Simulation summary

At the r²SCAN level, an O atom (bonded to 3 Zn; 3.19 Å from the defect) at interstitial H (charge -1; as H on metal; nearest metals Zn at 1.6 Å, Zn at 1.8 Å, Zn at 3.1 Å, Zn at 3.2 Å and Ga at 3.3 Å) in non-crystalline Ga-Zn oxide of metal composition Ga:Zn = 1:5 (remark: not checked against measurements; a learned potential made the glass; usually not the lowest form at this charge; without the cell's charged background, about 0.2 eV higher per unit of positive charge; with the core hole its sign may differ) shows an initial-state O 1s binding-energy shift (relative to its element's mean in the defect-free film) of -0.64 eV and an initial-state O 1s binding-energy shift (relative to the same atom without the defect) of -0.12 eV. At the RPBE level, the H-doped Σ9 (114)[1-10] symmetric tilt grain boundary in fcc Rh (boundary loaded with 0.82 solute atoms per nm²) (remark: the same calculation in r2SCAN missed its lab check) shows a segregation energy from its most stable site in bulk Rh (negative if bound) (most stable site) of -0.18 eV. According to r2SCAN+rVV10, an isolated F adatom on the bare GaAs(110) surface has a distance to the nearest Ga atom (at its lowest site) of 1.77 Å, a height above the clean surface's outermost atom (at its lowest site) of 1.11 Å, a Bader charge (at its lowest site) of -0.75 e and a magnitude of its Hirshfeld spin moment (at its lowest site) of 0.00 μB. At the r2SCAN on HSE06 geometries level, the H<sub>i</sub>-La<sub>Zr</sub> associate in ordered Hf<sub>0.5</sub>Zr<sub>0.5</sub>O<sub>2</sub> (space group Pc) (polar orthorhombic phase, Hf and Zr in alternate (001) planes, charge -1, spin 1/2, about C1 symmetry, nucleus: Hf with 7 O at 2.04 to 2.25 Å, 3.46 Å from the atom with the most spin) (remark: hardly checked against measurements for such a metal; this charge is never the stable one; the isotropic part lacks core polarization) shows an isotropic ¹⁷⁷Hf hyperfine coupling a of 9.27 MHz and an axial ¹⁷⁷Hf hyperfine coupling b (A∥ = a + 2b) of -0.40 MHz. According to r²SCAN, aluminum-doped GaAs (F-43m) with a dopant concentration of 6.9×10²⁰ atoms/cm³ (3.12% of the gallium replaced) (periodic dopants in the neutral charge state, lattice vectors of the r2SCAN-relaxed undoped host, spin-orbit effects omitted) (remark: not checked against measurements) has an energy of the conduction valley at L relative to the band edge (undoped host) of 0.409 eV and a change on doping in the energy of the conduction valley at L relative to the band edge of -0.011 eV. According to HSE06, the La<sub>Zr</sub>-Ga<sub>Zr</sub> associate in monoclinic zirconia (space group P2<sub>1</sub>/c) (charge -1, spin 1/2, about C1 symmetry, nucleus: O with 3 Zr at 2.06 to 2.14 Å, 2.71 Å from the atom with the most spin) (remark: this charge is never the stable one) has a principal ¹⁷O hyperfine value (smallest in size) of -1.32 MHz, a principal ¹⁷O hyperfine value (middle in size) of -1.45 MHz, a principal ¹⁷O hyperfine value (largest in size) of -11.4 MHz and a core-polarization part of the isotropic ¹⁷O hyperfine coupling of 2.63 MHz. According to PBEsol ΔSCF on r2SCAN+rVV10 geometries, a C atom (bonded to 3 H and N; one of 8 alike) of intact adsorbed Ti(NMe2)4 on bare Cu(111) (coverage 0.67 per nm²) (remark: not checked against measurements) has a core-level C 1s binding-energy shift (relative to C bonded to 3 H and N in gaseous Ti(NMe2)4, a mean over 8 such atoms, after adding the adsorbate-free surface's work function) of -0.29 eV. At the RPBE level, Ge migration along the hcp Ru (11-21)[1-100] symmetric tilt GB (remark: the same calculation in r2SCAN missed its lab check) shows a migration barrier of the pair of substitutional Ge and a vacancy on Ru sites (along [1-100]) of 1.37 eV and a migration barrier of the pair of substitutional Ge and a vacancy on Ru sites (along [11-2-6]) of 1.44 eV. At the RPBE level, diffusion of the pair of substitutional O and a vacancy on N sites along the (10-13) twin boundary in WC-type TaN (remark: not checked against measurements) shows a migration barrier (along [1-210]) of 2.36 eV, a migration barrier (along [30-3-2]) of 4.76 eV, a migration barrier in the easiest direction minus the bulk's of -1.16 eV and a migration barrier in the easiest direction minus the bulk's, plus the segregation energy of -5.07 eV. At the B3LYP-D4/C-PCM level, the second intermediate in the aqueous cleavage of the Si-N bond of SiF3-NHSiH3 (a cluster model of silicon nitride) by water (6 further explicit waters, in pure water, associative path; at this point: adduct) shows a Si-N distance (bond to the leaving group) of 1.950 Å, a Si-O distance (new bond) of 1.638 Å and an angle between the new bond and the bond to the leaving group of 89 degrees. At the r²SCAN level, one impact of a neutral 25 eV He atom on Br-terminated Si(100)-(2×1) (one Br per dimer atom) (at the instant of maximum force on the projectile, normal incidence onto a 0 K slab, aimed 0.1 Å from the highest Si, flight line 0.77 Å from Br (2.1 Å above the top) and 0.10 Å from Si (at the top)) (remark: not checked against measurements; one trajectory, not a mean) shows a potential energy (relative to the slab at rest and the projectile far away) of 14.27 eV. At the HSE06 level, Co on Ti's site in tetragonal SrTiO3 (space group I4/mcm) (charge +1, spin 1, about C1 symmetry, nucleus: O with 1 Co at 1.86 Å, 1 Ti at 2.11 Å and 3 Sr at 2.65 to 2.75 Å, 1.86 Å from the atom with the most spin) (remark: a lower, rearranged state exists; some of the distortion may be the host's own) shows an isotropic ¹⁷O hyperfine coupling a of -3.06 MHz, an axial ¹⁷O hyperfine coupling b (A∥ = a + 2b) of 11.6 MHz, a quadrupole coupling eQVzz/h of ¹⁷O of -10.5 MHz, a field-gradient asymmetry η of 0.05, a net spin on the atom (in its Voronoi cell) of -0.128 electrons and a net s spin on the atom (in its PAW sphere) of -0.001 electrons. According to optB88-vdW on rev-vdW-DF2 geometries, an ordered monolayer of the carboxylic acid C12H24O3 (R-COOH → RCOO* + H*, R = 11-hydroxyundecyl, H* on a surface anion) on uncovered (110) surface of TiO<sub>2</sub> with the rutile structure (coverage 3.49 molecules nm⁻², 2 per surface cell) (remark: not checked against measurements; sensitive to the slab's thickness) has a reaction energy per molecule (from the uncoated surface and the gas, negative if favourable) of -3.05 eV. According to r2SCAN+rVV10//rev-vdW-DF2, the reaction Zr(cyclo[CCHCHCHCH])* → Zr* + cyclo[CCHCHCHCH]* on Al-terminated D023-ZrAl3(110) (remark: the same calculation in rev-vdW-DF2 missed its lab check) has an activation barrier from the adsorbed reactant of 2.48 eV. At the HSE06 ΔSCF on r2SCAN+rVV10 geometries level, an O atom (bonded to Si and Ge of the surface) of reacted RuO4 (split into O2Ru (on Ge and Si), O (on Si) and O (on Ge and Si)) on Si<sub>0.5</sub>Ge<sub>0.5</sub>(100) with all dimers as OH–Si–Ge–H, alternating in orientation along the row (at a coverage of 0.82/nm²) (remark: not checked against measurements; one random arrangement of the alloy; other products may be lower) shows a core-level O 1s binding-energy shift (relative to O bonded to Ru in gaseous RuO4) of -4.49 eV. At the HISS level, a Ga dangling bond back-bonded to three N atoms near the interface of Si<sub>3</sub>N<sub>4</sub> on the polar faces of GaN (0.6 Å into the GaN from interface 1, the Ga face, (0001), of GaN against Si3N4, total charge 0, reaction: Ga• + H2 → Ga-H + H) (remark: one path at one site in one model; an end point may not be fully relaxed; not checked against measurements) shows a reaction energy from separated reactants to separated products of 0.95 eV. According to ωB97M-V with measured sublimation enthalpies, the reaction 1/3 Al(CH3)3(g) + CoCl2(g) → Co(s) + 1/3 AlCl3(g) + CH3Cl(g) (remark: this method missed its lab check) has a reaction enthalpy at 298 K of -1.68 eV. According to r2SCAN ΔSCF on r2SCAN+rVV10 geometries, a surface Hf atom (bonded to 3 O and 4 F, and to O of the adsorbate; 2.7 Å below the adsorbate-free surface's top heavy atom) beside intact adsorbed N2O on HfO<sub>2</sub> (amorphous, 6.7 surface F per nm²) (at a coverage of 0.84/nm²) (remark: its lab check passed, but had no case like this; one small patch, and a learned potential made the glass; the surface is metastable, as it has a lower form; less sure for a transition metal in a compound) has a core-level Hf 4f7/2 binding-energy shift (relative to the substrate's own line) of 0.94 eV, an initial-state part of the Hf 4f7/2 shift (relative to the substrate's own line) of 0.75 eV and a final-state (screening) part of the Hf 4f7/2 shift (relative to the substrate's own line) of 0.19 eV. According to ωB97M-V/SMD//B3LYP-D4 with no outer waters, the aqueous-phase complexation reaction TaO(OH)<sub>3</sub>(H<sub>2</sub>O)<sub>2</sub> + C<sub>6</sub>H<sub>15</sub>NO<sub>3</sub> ⇌ Ta(C<sub>6</sub>H<sub>12</sub>NO<sub>3</sub>)(OH)<sub>2</sub> + 4 H<sub>2</sub>O (ligand, in any protonation state: triethanolamine) (remark: not checked against measurements, and ωB97M-V/SMD's mean absolute error on binding constants is 9.3 log units) has a log10 of the equilibrium constant at 25 °C of 15.0 and a standard Gibbs energy of reaction at 25 °C of -85.9 kJ/mol. At the ωB97X-D3(BJ) level, the ligand-exchange pathway from SiBr<sub>4</sub> + Ga(CH<sub>3</sub>)<sub>3</sub> to SiBr<sub>3</sub>CH<sub>3</sub> + Ga(CH<sub>3</sub>)<sub>2</sub>Br in the gas phase shows a reaction entropy at 298 K and 1 bar of 12.1 J/(mol K) and a zero-point contribution to the reaction enthalpy of 5.2 kJ/mol. According to r²SCAN, Sn on C's site next to interstitial C in C (space group Fd-3m) (charge -2, Cs symmetry, local vibrational mode: the highest of 6 found about its light atoms, mainly a stretch of C-C) (remark: the defect has a further local mode, which wasn't calculated) has an isotope shift of the harmonic wavenumber (¹³C in place of ¹²C at the defect's C) of -42.1 cm-1 and an isotope shift of the harmonic wavenumber (¹³C in place of ¹²C at a C 1.32 Å from the defect's C) of -24.5 cm-1. At the PBEsol level, perovskite CaTiO3 with 1 Bi for Ca and 1 Na for Ca in 8 formula units (lowest arrangement found, stress-free, space group Pm, pseudocubic axes a ≤ b ≤ c, single domain at 0 K and fixed strain) (remark: the same calculation in r2SCAN+rVV10 missed its lab check; the perovskite cell's tilts and polarity may come from its cation order; the cell is polar, so this may be a frozen ferroelectric's response; r2SCAN+rVV10 overestimates undoped CaTiO3's permittivity) shows a lowest principal static permittivity of 106, a middle principal static permittivity of 349 and a highest principal static permittivity of 382. According to PBEsol with a finer k-mesh on r2SCAN+rVV10 geometries, (001)-oriented polar orthorhombic Hf<sub>0.5</sub>Zr<sub>0.5</sub>O<sub>2</sub> (space group Pca2_1) between short-circuited (110)-oriented molybdenum electrodes (8 cation planes thick, ordered alloy, bcc Mo strained to fit the film, abrupt single-domain model, polarization counted from cubic fluorite, with 1 O removed for each outermost cation at its top interface, at the top electrode) (remark: the same calculation in r2SCAN+rVV10 missed its lab check; includes any change in the interface's bonding) has a change in the electron barrier on polarization switching (pointing away from the electrode minus toward it) of 0.74 eV. According to r2SCAN-D4//ωB97X-D3(BJ), the gas-phase dissociative electron attachment e⁻ + BMe3(OMe2) → BMe2(OMe2)⁻ (as loosely held pieces) + CH3 (remark: not checked against measurements) has a thermochemical threshold energy at 0 K of 4.17 eV. At the r²SCAN level, BAs (F-43m) at 3.12% Te occupancy of the As site (1.1×10²¹ Te atoms per cm³) (periodic dopants in the neutral charge state, lattice vectors of the r2SCAN-relaxed undoped host, spin-orbit effects omitted) (remark: not checked against measurements) shows a shift on doping of the lowest level into which the conduction band edge splits of -0.111 eV, a spectral weight of the lowest level into which the conduction band edge splits of 81 %, a shift on doping of the second-lowest level into which the conduction band edge splits of -0.029 eV and a spectral weight of the second-lowest level into which the conduction band edge splits of 18 %. According to r²SCAN, the Mn_Si substitutional defect at the coincidence-site-lattice interface of Si-terminated CoSi<sub>2</sub>(111) and Ru(0001) (solute on the most open Si site, 0.86 nm² per solute atom, 7:13 surface-cell match, 5.2° rotation, Ru strain 2% and 2%) (remark: not checked against measurements; an idealized interface, with no sites tried inside the Ru) has a segregation energy from a substitutional site in bulk CoSi2 (negative if bound) of -0.30 eV. At the r²SCAN level, an N vacancy near the interface of SiO2 on Si3N4 (model 2) (2.2 Å into the amorphous Si3N4 from interface 2, at a site bonded to 3 Si) (remark: one site in one model; a metastable level in HSE06; the glass itself may hold the carrier; the defect moves or rebonds away from this site; the same calculation in HSE06 missed its lab check) shows a transition level above valence band of amorphous Si3N4 (-2/-3) of 3.48 eV. According to HSE06, the O<sub>i</sub>-O<sub>i</sub> associate in monoclinic IGZO (space group P2/m) (ordered cations, spin moment of 0 μB in the 0 charge state and 1 μB in the -1 charge state, with the 0 state in a metastable geometry) (remark: a lower electronic state was found; it has rearranged away from the named sites; one charge is never the lowest (negative U); the pair isn't bound at some charges; one vibration describes it poorly; such barriers missed their lab check, and real ones can be far lower) has a classical capture barrier from the configuration-coordinate curves (hole capture at charge -1) of 0.10 eV. At the r2SCAN+rVV10 level, a ferroelectric o-phase (Pca21) HfO<sub>2</sub> (001) layer between two grounded Ti-terminated TiN (111) contacts (8 cation planes thick, rock-salt TiN strained to fit the film, abrupt single-domain model, polarization counted from cubic fluorite, with 1/2 O removed for each outermost cation at its top interface, polarized away from the top interface, at the interface that the polarization points away from) (remark: not checked against measurements) shows an areal density of contacts from the film's O to the electrode's Ti of 11.5 per nm², a shortest length of contacts from the film's O to the electrode's Ti of 2.05 Å, a mean length of contacts from the film's O to the electrode's Ti of 2.16 Å, an areal density of contacts from the film's Hf to the electrode's Ti of 24.2 per nm², a shortest length of contacts from the film's Hf to the electrode's Ti of 2.93 Å and a mean length of contacts from the film's Hf to the electrode's Ti of 3.30 Å. At the LDA level, polar orthorhombic (Pca21) ZrO2 with Mg on 3.12% of the cation sites, compensating vacancies on 1.56% of the O sites and uncompensated vacancies on 1.56% of the O sites (stress-free, one quasi-random Zr31MgO62 cell, uniform polarization reversal with the polar and spacer layers swapping roles) (remark: the same calculation in r2SCAN+rVV10 missed its lab check; real films switch at far lower fields) shows an intrinsic coercive field from the path's steepest slope (forward) of 8.5 MV/cm and an intrinsic coercive field from the path's steepest slope (backward) of 7.1 MV/cm. At the r²SCAN level, a Ga atom (bonded to 5 O; 3.13 Å from the defect) at interstitial H (charge -1; as a hydroxyl; nearest metals Ga at 2.3 Å, Ga at 2.4 Å, In at 2.7 Å, In at 2.8 Å and In at 3.0 Å) in amorphous multicomponent oxide with In, Ga and Zn cations in a mole ratio of 2:3:1 (remark: not checked against measurements; a learned potential made the glass; metals trap two of the electrons, and in HSE06 such forms are almost never as stable as charge +1; includes a lasting rearrangement of the glass; without the cell's charged background, about 0.2 eV higher per unit of positive charge; with the core hole its sign may differ) shows an initial-state Ga 1s binding-energy shift (relative to its element's mean in the defect-free film) of -0.09 eV and an initial-state Ga 1s binding-energy shift (relative to the same atom without the defect) of 0.02 eV. According to HSE06, the Y<sub>Hf</sub>-P<sub>Si</sub> associate in hafnon (hafnium silicate) (charge -1, spin 1/2, about C1 symmetry, nucleus: P with 4 O at 1.58 to 1.68 Å, part of the defect and with the most spin) (remark: this charge is never the stable one; the isotropic part lacks core polarization) has a principal ³¹P hyperfine value (smallest in size) of 2703 MHz, a principal ³¹P hyperfine value (middle in size) of 2742 MHz and a principal ³¹P hyperfine value (largest in size) of 3126 MHz.